compound & space group & method & result \\
\hline
Na4UPu3Se8 & R-3m & r2SCAN+rVV10 & shortest U–Se bond length 2.92 Å; shortest Pu–Se bond length 2.93 Å; shortest Na–Se bond length 3.02 Å \\
V2CSe & P63/mmc, hexagonal & DFT-r2SCAN & shortest V–C bond length 2.08 Å; shortest V–Se bond length 2.59 Å \\
Sr2Ga2Sn3 & Cmcm, orthorhombic & DFT-r2SCAN & shortest Ga–Sn bond length 2.83 Å; shortest Sr–Ga bond length 3.41 Å; shortest Sr–Sn bond length 3.46 Å \\
TlCuUSe4 & P21/m & r2SCAN+rVV10 & shortest Cu–Se bond length 2.35 Å; shortest U–Se bond length 2.73 Å; shortest Tl–Se bond length 3.16 Å \\
CsCl-type LaAg & Pm-3m, cubic & DFT-r2SCAN & shortest La–Ag bond length 3.31 Å \\
KSbSiS4 & P21/c, monoclinic & r2SCAN+rVV10 & shortest Si–S bond length 2.08 Å; shortest Sb–S bond length 2.53 Å; shortest K–S bond length 3.19 Å \\
MoPd5Pt2 & Pbam, orthorhombic & DFT-r2SCAN & shortest Pd–Pt bond length 2.70 Å; shortest Mo–Pd bond length 2.71 Å; shortest Mo–Pt bond length 2.71 Å; nearest-neighbour Pd–Pd distance 2.73 Å \\
CoAg2Zn5 & I4/mmm, tetragonal & DFT-r2SCAN & shortest Co–Zn bond length 2.57 Å; nearest-neighbour Zn–Zn distance 2.57 Å; shortest Ag–Zn bond length 2.70 Å \\